First-principles data

- Ca$_{3}$LaCr$_{2}$Ti$_{2}$O$_{12}$ (space group No. 1): r²SCAN+U largest atomic moment 2.25 μB, magnetisation 0.00 T, lead of parallel spins over the best other order -11 meV per magnetic atom
- AgAlTe2 (space group I-42d): the RPA on formation and cohesion (on r²SCAN's orbitals) cohesive energy by the RPA 3.08 eV per atom, formation energy by the RPA -0.48 eV per atom
- σ-Ni$_{2}$P$_{2}$O$_{7}$: r²SCAN+U largest atomic moment 1.74 μB, magnetisation 0.00 T, lead of parallel spins over the best other order -3 meV per magnetic atom
- Cs2MoS4 (space group Pnma): HSE06, with r²SCAN's spin-orbit correction calculated band gap in the cell 2.55 eV